First-principles data

| Formula | Space group | System | Functional | Remark | Result |
|---|---|---|---|---|---|
| polar o-ZrO2 with 6.25% of the cations replaced by Ti | - | (001) epitaxial film, +1% biaxial strain, alloy modeled by one Zr30Ti2O64 SQS | r²SCAN+rVV10 | - | mean Bader charge of Ti 2.35 e; mean Bader charge of Zr 2.69 e; mean Bader charge of O -1.34 e |
| gaseous GaMe2(O2CH) | - | name: (formato)dimethylgallium | ωB97X-D3(BJ) | - | zero-point energy 2.623 eV |
| polar orthorhombic (Pca21) ZrO2 with Ge on 6.25% of the cation sites | - | (111) film at -1% biaxial strain, one quasi-random Zr30Ge2O64 cell, uniform polarization reversal with oxygen crossing the cation planes, through Pbcm | HSE06 on r²SCAN+rVV10 geometries | not checked against measurements | switching barrier 174.2 meV per formula unit |
| gas-phase reaction V(NEtMe)4 → V(NEtMe)3 + NEtMe | - | - | ωB97M-V//PBE0-D3(BJ) | not checked against measurements | bond dissociation enthalpy at 298 K 269.0 kJ/mol; Gibbs energy of reaction at 298 K and 1 bar 207 kJ/mol; Gibbs energy of reaction at 500 K and 1 bar 165 kJ/mol; Gibbs energy of reaction at 700 K and 1 bar 123 kJ/mol |
| Si | P6_3/mmc, No. 194 | interstitial He at the I3 (T2) stacking fault on (0001), charge state 0, relative to its most stable bulk site | HSE06 on r²SCAN geometries (VASP) | not checked against measurements | site energy (0.0 Å from the fault's middle, beside 6 Si) -0.003 eV |
| C dangling bond with three Si neighbors and an added Cl atom near the polar 4H-SiC/SiO2 interface | - | 1.0 Å deep in 4H-SiC, interface 2, C-face (000-1) 4H-SiC/SiO2 | r²SCAN | one site in one model; the site was built around H, so may be tight; a lower structure may be missing; not checked against measurements | binding energy (positive if bound) relative to a free Cl atom (charge 0 before and after) 1.78 eV; binding energy (positive if bound) relative to a free Cl atom (Fermi level at the VBM of 4H-SiC) 1.78 eV; binding energy (positive if bound) relative to a free Cl atom (Fermi level at mid-gap of 4H-SiC) 1.78 eV; binding energy (positive if bound) relative to a free Cl atom (Fermi level at the CBM of 4H-SiC) 0.55 eV |
| a shorted capacitor of polar (Pca21) Hf0.5Zr0.5O2 (001) between Mo(110) electrodes | - | 8 cation planes thick, ordered alloy, bcc Mo strained to fit the film, abrupt single-domain model, polarization counted from cubic fluorite, with Nb in place of all the outermost cations and 1/2 O added for each outermost cation at its top interface, polarized away from the top interface | r²SCAN+rVV10 | the same calculation in HSE06 missed its lab check | electron barrier (interface that the polarization points away from) 2.07 eV; electron barrier (interface that the polarization points toward) 1.45 eV; hole barrier (interface that the polarization points away from) 2.54 eV; hole barrier (interface that the polarization points toward) 3.16 eV |
| gaseous W(CO)5(CNMe) | - | name: pentacarbonyl(methyl isocyanide)tungsten | binary-encounter-Bethe (BEB) theory on Hartree-Fock orbitals with an ωB97M-V threshold | not checked against measurements; its ionization threshold is unsure; Hartree-Fock's electronic state may differ from DFT's | total electron-impact ionization cross section at 8 eV 0.288 Å²; total electron-impact ionization cross section at 10 eV 1.61 Å²; total electron-impact ionization cross section at 12 eV 2.83 Å²; total electron-impact ionization cross section at 15 eV 4.38 Å²; total electron-impact ionization cross section at 20 eV 8.01 Å²; total electron-impact ionization cross section at 30 eV 15.4 Å² |
| amorphous indium gallium zinc oxide with an atomic ratio of In:Ga:Zn = 1:3:6 | - | Zn atom (neighbours O at 1.97, 2.03, 2.07, 2.13 and 2.14 Å; nearest metal Ga at 2.79 Å; 3.32 Å from the defect) at interstitial H (charge 0; as H on metal; nearest metals Zn at 1.8 Å, Zn at 2.4 Å, Ga at 2.7 Å, Ga at 2.8 Å and In at 3.3 Å) | HSE06 on r²SCAN geometries | a learned potential made the glass; the structure isn't a minimum in HSE06; this form is never the stable one in HSE06 | net s spin on the atom (in its PAW sphere) -0.001 electrons; net p spin on the atom (in its PAW sphere) 0.000 electrons; net d spin on the atom (in its PAW sphere) 0.000 electrons |
| aminated m-HfO2(001) surface with 3.8 bridging NH2 and 3.8 bridging OH groups per nm², following uptake of 1.9 HCl molecules per nm² | - | surface unit cell of 1.05 nm² | RPBE//r²SCAN+rVV10 | a rebuilt layer, which a real surface needn't reach; the starting surface has a lower form | shift of the vacuum level from the unmodified surface (against the potential deep in the slab) -0.57 eV |
| gas-phase reaction PCl2(NHMe) → PCl2 + NHMe | - | - | CCSD(T)//PBE0-D3(BJ) | not checked against measurements | bond dissociation enthalpy at 298 K 323.2 kJ/mol |
| gaseous HCl | - | name: hydrogen chloride | ωB97M-V without VV10//ωB97X-D3(BJ) | - | dipole moment 1.09 D |
| gas-phase abstraction reaction of InCl3 with CH3 to give InCl2 and CH3Cl | - | - | transition-state theory with Eckart tunneling on r²SCAN-D4//ωB97X-D3(BJ) | - | log10 of the rate constant in cm³ molecule⁻¹ s⁻¹ (100 °C, high-pressure limit) -16.7; log10 of the rate constant in cm³ molecule⁻¹ s⁻¹ (200 °C, high-pressure limit) -15.6; log10 of the rate constant in cm³ molecule⁻¹ s⁻¹ (300 °C, high-pressure limit) -14.9; log10 of the rate constant in cm³ molecule⁻¹ s⁻¹ (400 °C, high-pressure limit) -14.4 |
| Pca2₁ HfO2 with 6.25% Sc on cation sites, compensated by vacancies on 1.56% of O sites | - | ε = -3% (biaxial), (001) film, Hf30Sc2O63 SQS supercell, uniform P reversal along the tetragonal-mediated path | r²SCAN+rVV10 | not checked against measurements | switching barrier 68.1 meV per formula unit; energy of the reversed state relative to the start, with the dopants left in place 7.0 meV per formula unit; spontaneous polarization (half the charge switched along c) 59.0 μC/cm² |
| an isolated pair of neutral K and Cd atoms | - | lowest electronic state found, relative to the separate atoms | scalar-relativistic ωB97M-V | not checked against measurements | interaction energy (3.25 Å apart) 0.046 eV; interaction energy (3.5 Å apart) -0.035 eV |
| gas-phase ligand exchange Pt(CH3)2(cod) + AlH3 → PtH(CH3)(cod) + AlH2(CH3) | - | cod: 1,5-cyclooctadiene | transition-state theory with Eckart tunneling on ωB97M-V//ωB97X-D3(BJ) | not checked against measurements; one step's saddle wasn't found in DFT; overstated, as the saddle lies below the reactants | log10 of the reaction probability per collision (100 °C, high-pressure limit) 0.0; log10 of the reaction probability per collision (200 °C, high-pressure limit) -0.1; log10 of the reaction probability per collision (300 °C, high-pressure limit) -0.5; log10 of the reaction probability per collision (400 °C, high-pressure limit) -1.0 |
| Ru(0001) (clean surface) | - | MoO2Cl2 adsorbed on a full inhibitor layer of butanethiol (bound by BuSH → C4H9S* + ½ H2; 5.7 per nm²), less one molecule per cell,, 10 Pa gas pressure, 1.57 nm² cell | transition-state theory on rev-vdW-DF2//r²SCAN+rVV10 | not checked against measurements; it binds more strongly between the inhibitors; the adsorbed precursor is ionized, so this holds only at about one per cell; with estimated vibrations | log10 of the equilibrium fractional coverage by the intact molecule, ignoring reactions (400 °C) -7.2 |
| 2H-AlN | - | Ni in an interstitial position | HSE06 | a lower state may be missing; a charge may not be stable; this method missed its lab check | lowest stable charge -2 e |
| CoSi2 | Fm-3m | jump of one host Co atom into a neighboring Co vacancy, 3.76 Å jump with fractional vector 0, 0.5, 0.5 | LAK + a wind-force scattering model | the same calculation in r2SCAN missed its lab check; its sign is often wrong in transition metals; the jump passes through an intermediate minimum | electron-wind coefficient K, the wind's effective charge times the resistivity (negative if pushed along the electron flow) (current along the jump) -514 μΩ cm |
| δ-AuSn | - | Fuchs–Sondheimer p = 0, no grain-boundary scattering, averaged over orientations | RPBE + a Boltzmann size-effect model | not checked against measurements; its bulk resistivity comes from a calculation that missed its lab check | thin-film resistivity at 295 K (5 nm thick) 24.5 μΩ cm; thin-film resistivity at 295 K (10 nm thick) 19.0 μΩ cm; thin-film resistivity at 295 K (20 nm thick) 16.1 μΩ cm; thin-film resistivity at 295 K (50 nm thick) 14.4 μΩ cm |
| V_O in amorphous In-Ga-Zn-O (In:Ga:Zn = 2:1:3 at. ratio) | - | sample #6, 162 atoms | r²SCAN | a learned potential made the glass; not checked against measurements | mean energy over all O sites, relative to the most stable form found (charge +2, each only locally relaxed) 1.56 eV; standard deviation of the energy over all O sites (charge +2, each only locally relaxed) 0.83 eV |
| the gas-phase abstraction InCl3 + SiH3 → InCl2 + SiH3Cl | - | - | transition-state theory with Eckart tunneling on CCSD(T)//ωB97X-D3(BJ) | this method's rates of abstraction were about tenfold off measurements; overstated, as the saddle lies below the reactants; its basis overbinds saddles with such heavy atoms, so the barrier is probably too low | log10 of the rate constant in cm³ molecule⁻¹ s⁻¹ (100 °C, high-pressure limit) -10.7; log10 of the rate constant in cm³ molecule⁻¹ s⁻¹ (200 °C, high-pressure limit) -11.2; log10 of the rate constant in cm³ molecule⁻¹ s⁻¹ (300 °C, high-pressure limit) -11.5; log10 of the rate constant in cm³ molecule⁻¹ s⁻¹ (400 °C, high-pressure limit) -11.7 |
| α-quartz SiO2 | - | substitutional C impurity at the Si site next to a substitutional C impurity at the O site, charge +1, spin 1/2, about C1 symmetry, nucleus: C with 1 O at 1.33 Å, 1 C at 1.45 Å and 1 Si at 1.93 Å, part of the defect and with the most spin | r²SCAN on HSE06 geometries | in a test radical the isotropic part was over 25% off the all-electron value | isotropic ¹³C hyperfine coupling a 130 MHz; axial ¹³C hyperfine coupling b (A∥ = a + 2b) 62.1 MHz |
| InGaZnO4 (R3m) with Nb on 11.1% of the Zn sites (1.4×10²¹ cm⁻³) | - | crystal with Ga and Zn in separate layers, periodic array of neutral dopants, at the undoped r2SCAN lattice, no spin-orbit coupling | HSE06 on r²SCAN geometries | not checked against measurements; its carriers are neither clearly free nor bound | magnetic moment per dopant 2 μB; magnetic moment on Nb 1.51 μB; magnetic moment on Nb's neighbors 0.05 μB |
| PdSi | Pnma, No. 62 | random distribution of Si on the Pd sublattice, 6.2 defects per 100 lattice sites, i.e. 12% of the Pd sublattice | r²SCAN on PBEsol geometries | a cell changed shape, which a film might not allow | density of states at the Fermi level 0.31 states/(eV atom) |
| orthorhombic Ta3N5 | - | Ru in an interstitial position | HSE06 | a lower state may be missing; less sure for a partly filled d or f shell; this method missed its lab check | transition level above valence band (+4/+2) 0.51 eV; transition level below conduction band (+4/+2) 1.76 eV; transition level above valence band (+2/+1) 1.30 eV; transition level below conduction band (+2/+1) 0.97 eV; transition level above valence band (+1/0) 2.02 eV; transition level below conduction band (+1/0) 0.25 eV |
| reaction IrO2H2(g) → Ir(O)H2(g) + O(g) | - | - | PBE0-D3(BJ)//ωB97X-D3(BJ) | not checked against measurements | bond dissociation energy at 0 K 4.74 eV |
| MgNiGe | Pnma | - | PBEsol + Boltzmann transport | the same calculation in r2SCAN missed its lab check | phonon-limited resistivity at 295 K (along a) 28.6 μΩ cm; phonon-limited resistivity at 295 K (along b) 12.4 μΩ cm; phonon-limited resistivity at 295 K (along c) 16.5 μΩ cm; phonon-limited resistivity at 295 K (averaged over directions) 17.0 μΩ cm |
| polar orthorhombic (Pca21) Hf0.5Zr0.5O2 | - | (011) film at +2% biaxial strain, one quasi-random Hf16Zr16O64 cell, single domain, axis 1 the long one and 3 along the polarization as counted from fluorite | r²SCAN | not checked against measurements | elastic constant C11 240 GPa; elastic constant C22 365 GPa; elastic constant C33 366 GPa; elastic constant C23 109 GPa; elastic constant C13 54 GPa; elastic constant C12 85 GPa |
| a-InGaZnO4 | - | O atom (neighbours Ga at 1.83 Å (which has 3 O), Ga at 1.92 Å (5 O), Zn at 1.92 Å (4 O); 3.72 Å from the defect) at an O vacancy holding one H (charge 0; as H on metal; the missing O was bonded to 1 Ga and 2 Zn; nearest metals Zn at 1.9 Å, Ga at 1.9 Å, Zn at 2.2 Å, Ga at 2.8 Å and Zn at 2.9 Å) | r²SCAN | not checked against measurements; a learned potential made the glass; the structure isn't a minimum in HSE06; this form is never the stable one in HSE06 | isotropic ¹⁷O hyperfine coupling -35.3 MHz; principal ¹⁷O hyperfine value (smallest in size) -20.0 MHz; principal ¹⁷O hyperfine value (middle in size) -20.5 MHz; principal ¹⁷O hyperfine value (largest in size) -65.5 MHz |
| bare Cu(111) versus amorphous SiO2 with 4.1 OH per nm² | - | initial uptake of HfCl4 after the inhibitor 1-octanethiol (100 Pa; a full layer wherever it stays), precursor at 10 Pa | transition-state theory on r²SCAN+rVV10 (no better than guessing on published processes) | this method missed its lab check on sticking probabilities; first steps on ideal surfaces, not a film's selectivity; one patch of a glass that a learned potential made; the slab has a lower form; this approach missed its lab check on selectivity; uptake on Cu(111) is rough | log10 of the uptake rate on Cu(111) over that on SiO2 (150 °C) -40.6; log10 of the uptake rate on Cu(111) over that on SiO2 (250 °C) -33.6 |
| gaseous HfCl2 | - | - | ωB97M(2)//PBE0-D3(BJ) | - | energy of the triplet relative to the singlet 39.9 kJ/mol |